DFT results

TiN(100) (clean surface), MoO2Cl2 adsorbed on a full inhibitor layer of 2,2,6,6-tetramethyl-3,5-heptanedione (enol) (bound by Hthd → C11H19O2* + ½ H2; 1.7 per nm²), less one molecule per cell,, 1.78 nm² supercell by transition-state theory on rev-vdW-DF2//r2SCAN+rVV10 (remark: not checked against measurements; its electronic state is in doubt; with estimated vibrations) -> Arrhenius E_des for intact molecular desorption at 400 °C 3.99 eV, log10(k_des/s⁻¹) for molecular desorption at 250 °C -19.4, log10(k_des/s⁻¹) for molecular desorption at 400 °C -10.8, log10(k_des/s⁻¹) for molecular desorption at 550 °C -5.4
OH-terminated amorphous SiO2 (4.1 OH nm⁻²), dicobalt hexacarbonyl tert-butylacetylene adsorbed on a full inhibitor layer of (dimethylamino)trimethylsilane (bound by SiMe3(NMe2) + H* → SiC3H9* + C2H7N; 2.8 per nm²), less one molecule per cell,, 1.45 nm² supercell by transition-state theory on r2SCAN+rVV10 (remark: not checked against measurements; one patch of a glass that a learned potential made; the slab has a lower form; with estimated vibrations) -> Arrhenius E_des for intact molecular desorption at 250 °C 0.74 eV, log10 of the prefactor of molecular desorption in s⁻¹ at 250 °C 18.9, log10(k_des/s⁻¹) for molecular desorption at 150 °C 10.1, log10(k_des/s⁻¹) for molecular desorption at 250 °C 11.8, log10(k_des/s⁻¹) for molecular desorption at 350 °C 12.9
amorphous WO3, OH coverage 4.1 nm⁻² (native WOx model), reaction C4H10O3P* + H* → C4H10 + HO3P* at a full inhibitor layer of butylphosphonic acid (bound by BuPO3H2 + OH* → PC4H10O3* + H2O; 1.4 per nm²), 1.46 nm² supercell by r2SCAN+rVV10 (remark: one patch of a glass that a learned potential made) -> Bader partial charge on the reacting O atom in the transition-state structure -0.95 e, Bader partial charge on the reacting H atom in the transition-state structure 0.35 e, Bader partial charge on the reacting C atom in the transition-state structure -0.73 e, Bader partial charge on the reacting P atom in the transition-state structure 3.62 e
Si(100)(2×1) saturated with one NH2/H pair per dimer (all NH2 on one side of the row), reaction [C4H9S]* + Hf(NMe2)4 → NMe2* + [C4H9S]Hf(NMe2)3 (Hf(NMe2)4 = tetrakis(dimethylamido)hafnium) at a full inhibitor layer of butanethiol (bound by BuSH + NH2* → C4H9S* + NH3; 3.4 per nm²), in-plane cell area 1.18 nm², pressure of the gas 10 Pa by transition-state theory on ωB97M-V//r2SCAN+rVV10 (remark: not checked against measurements; with estimated vibrations) -> Arrhenius activation energy of the reaction from the adsorbed state at 250 °C 2.06 eV, log10 k_fwd (k_fwd in s⁻¹, adsorbed reactant) at 250 °C -10.0, log10(k_−1/s⁻¹) for the reverse step at 250 °C -10.1, base-10 logarithm of the product desorption rate constant in s⁻¹ at 250 °C 12.0, log10 of the reaction probability per impingement at T = 250 °C -23.0
Ru(0001) (clean surface), reaction RuO4 → RuO3* + O* at a full inhibitor layer of 1-hexyne (bound by BuCCH → C6H9* + ½ H2; 6.3 per nm²), less one molecule per cell,, 1.57 nm² supercell by optB88-vdW//r2SCAN+rVV10 (remark: not checked against measurements; a structure isn't fully relaxed; from a constrained structure, not a true saddle; the inhibitors move aside, over an unknown barrier; the top may be a constrained point on the way into the layer) -> ΔETS (vs. separated reactants) -0.53 eV, ΔETS = ETS(with inhibitor) − ETS(without inhibitor), best site on each surface 4.03 eV
W(110) (clean surface), reaction HfCl4 → HfCl3* + Cl* at a full inhibitor layer of acetone (bound by acetone → C3H5O* + ½ H2; 4.7 per nm²), less one molecule per cell,, in-plane cell area 1.48 nm², pressure of the gas 10 Pa by transition-state theory on r2SCAN+rVV10 (remark: not checked against measurements; a lower path may exist; from a constrained structure, not a true saddle; no saddle was found; the product can fall back, so it assumes a further step that takes 1 s; with estimated vibrations) -> log10 of the net turnover frequency in s⁻¹ at 150 °C, neglecting competing reactions -4.1, log10 of the net turnover frequency in s⁻¹ at 250 °C, neglecting competing reactions -6.0, log10 of the net turnover frequency in s⁻¹ at 350 °C, neglecting competing reactions -7.3
amorphous HfO2 with 6.7 OH per nm², reaction O-H* + ZnEt2 → O-ZnEt* + C2H6 (ZnEt2 = diethylzinc) at a full inhibitor layer of aniline (bound by aniline + OH* → C6H6N* + H2O; 4.2 per nm²), less one molecule per cell,, 1.19 nm² cell by HSE06-D3(BJ)//r2SCAN+rVV10 (remark: not checked against measurements; one patch of a glass that a learned potential made) -> ΔETS (vs. separated reactants) -0.16 eV, activation energy from the adsorbed state 0.64 eV, ΔETS = ETS(with inhibitor) − ETS(without inhibitor), best site on each surface 0.29 eV, final-state energy with products adsorbed, relative to reactants at infinite separation -1.72 eV, net reaction energy with reactants and products at infinite separation -1.72 eV
amorphous Al2O3 with 7.2 OH per nm², reaction O-H* + Ru(EtCp)(dmpd) → O-Ru(dmpd)* + EtCpH (Ru(EtCp)(dmpd) = (2,4-dimethylpentadienyl)(ethylcyclopentadienyl)ruthenium), 1.11 nm² cell, gas at 10 Pa by transition-state theory on r2SCAN+rVV10 (remark: this method missed its lab check on sticking probabilities; crowded by its periodic images; one patch of a glass that a learned potential made; the slab has a lower form) -> log10 of the net turnover frequency in s⁻¹ at 150 °C, neglecting competing reactions -13.8, log10 of the net turnover frequency in s⁻¹ at 250 °C, neglecting competing reactions -10.3, log10 of the net turnover frequency in s⁻¹ at 350 °C, neglecting competing reactions -8.0, log10 of the net turnover frequency in s⁻¹ at 450 °C, neglecting competing reactions -6.4
disordered RuO2/Ru(0001) with 3.8 OH nm⁻², a stand-in for ruthenium's native oxide, bis(ethylcyclopentadienyl)ruthenium adsorbed on a full inhibitor layer of acetic acid (bound by AcOH + OH* → C2H3O2* + H2O; 3.8 per nm²), in-plane cell area 1.57 nm², pressure of the gas 10 Pa by transition-state theory on r2SCAN+rVV10 (remark: not checked against measurements; one patch of a glass that a learned potential made; with estimated vibrations) -> log10 of the fractional coverage of physisorbed or chemisorbed intact molecules in equilibrium with the gas at 250 °C, not counting reactions -3.7
bare TaN(100), cubic phase, distorted, reaction Hf(OiPr)4 → C12H27HfO4* + H* (by C-H scission, with the H going to the surface's N; Hf(OiPr)4 = tetraisopropoxohafnium), 1.54 nm² supercell by r2SCAN+rVV10 (remark: this method missed its lab check on barriers; a structure isn't fully relaxed; the ideal slab's distortion is peculiar to this cell) -> activation energy from the adsorbed state 1.38 eV, ΔETS (vs. separated reactants) -3.53 eV
wurtzite-structure (B4) CoO(0001) with 5.7 bridging OH per nm², standing in for the native oxide of cobalt, reaction O-[C3H9Si]* + Ru(EtCp)2 → O-Ru(EtCp)* + [C3H9Si]EtCp (Ru(EtCp)2 = bis(ethylcyclopentadienyl)ruthenium) at a full inhibitor layer of (dimethylamino)trimethylsilane (bound by SiMe3(NMe2) + H* → SiC3H9* + C2H7N; 2.8 per nm²), in-plane cell area 1.40 nm², pressure of the gas 10 Pa by transition-state theory on r2SCAN+rVV10 (remark: not checked against measurements; from a constrained structure, not a true saddle; the final products' energy is unknown; with estimated vibrations) -> log10 of the net turnover frequency in s⁻¹ at 150 °C, neglecting competing reactions -69.0, log10 of the net turnover frequency in s⁻¹ at 250 °C, neglecting competing reactions -56.0, log10 of the net turnover frequency in s⁻¹ at 350 °C, neglecting competing reactions -47.2
clean CoSi2(111) whose top three atomic planes are Si, Co and Si, in that order, reaction MoCl5 → MoCl4* + Cl* at a full inhibitor layer of aniline (bound by aniline → C6H6N* + H*; 3.6 per nm²), 1.10 nm² supercell by rev-vdW-DF2//r2SCAN+rVV10 (remark: not checked against measurements) -> final-state energy with products adsorbed, relative to reactants at infinite separation -1.49 eV
Cu(111) (clean surface), reaction Ru(tmm)(CO)3 → Ru(tmm)(CO)2* + CO* (Ru(tmm)(CO)3 = tricarbonyl(trimethylenemethane)ruthenium) at a full inhibitor layer of 1,3-dimethylimidazol-2-ylidene (bound by IMe → C5H7N2* + ½ H2; 3.4 per nm²), less one molecule per cell,, in-plane cell area 1.48 nm², pressure of the gas 10 Pa by transition-state theory on r2SCAN+rVV10 (remark: not checked against measurements; the inhibitors move aside, over an unknown barrier; with estimated vibrations) -> base-10 logarithm of the Arrhenius A factor for reaction from the adsorbed precursor state in s⁻¹ at 250 °C 12.6, log10 k_fwd (k_fwd in s⁻¹, adsorbed reactant) at 250 °C 6.5, log10(k_−1/s⁻¹) for the reverse step at 250 °C 6.8, lg(rf / s⁻¹) per site, reverse reaction excluded, T = 250 °C -2.4
AlN(0001), with NH2 on three in four of the top Al atoms and NH3 on the rest, carrying the product of Mo(cht)(CO)3 → Mo(cht)(CO)2* + CO, reaction Mo(cht)(CO)2* + H2 → MoH(CO)2(cht·H)* (and then MoC9H10O2 leaves to the gas), 1.00 nm² cell by optB88-vdW//r2SCAN+rVV10 (remark: not checked against measurements; the polar slab has an unscreened field) -> activation energy from the adsorbed state 1.48 eV, ΔETS (vs. separated reactants) 1.35 eV, final-state energy with products adsorbed, relative to reactants at infinite separation 0.20 eV, net reaction energy with reactants and products at infinite separation 0.99 eV, desorption energy of the gaseous by-product 0.79 eV
Ge(100)-(2×1) with H-Ge-Ge-H surface dimers (one H per dimer atom), reaction Ge-H* + Hf(NMe2)4 → Ge-Hf(NMe2)3* + HNMe2 (Hf(NMe2)4 = tetrakis(dimethylamido)hafnium), 1.28 nm² supercell by rev-vdW-DF2//r2SCAN+rVV10 (remark: r2SCAN+rVV10 missed its lab check on barriers) -> activation energy from the adsorbed state 0.21 eV, ΔETS (vs. separated reactants) -0.39 eV
amorphous Si3N4 with 4.3 NH2 and 4.3 NH per nm², reaction [C5H7O2]* + Ru(PhEt)(Et-chd) → [C5H7O2]Ru(PhEt)* + Et-chd (Ru(PhEt)(Et-chd) = (1-ethyl-1,4-cyclohexadiene)(ethylbenzene)ruthenium) at a full inhibitor layer of acetylacetone (enol) (bound by Hacac + NH2* → C5H7O2* + NH3; 3.4 per nm²), 1.16 nm² cell, gas at 10 Pa by transition-state theory on HSE06-D3(BJ)//r2SCAN+rVV10 (remark: not checked against measurements; from a constrained structure, not a true saddle; its edge-sharing tetrahedra may be unusually reactive; one patch of a glass that a learned potential made; the products lie above the transition state; the slab has a lower form; with estimated vibrations) -> log10 of the reaction probability per impingement at T = 250 °C -21.4